Calculated properties

SmMnO3 in Pnma was studied in r2SCAN+U fit to orders, Monte Carlo, where its TC from Jij fitted to energies of spin configurations equals 131 K.

Within GGA-PBE, Ca3Ga2N4 in C2/c is found to have a theoretical density of 4.16 g cm⁻³, an E_hull (compound itself excluded from the hull) of -18 meV atom⁻¹ and a cohesive energy of 4.28 eV/atom. When it is measured, the density is 4.211 g/cm³ (α, monoclinic, X-ray density).